- InGa2PAs2 [P3m1]: HSE03 calculated VBM–CBM gap 0.4 eV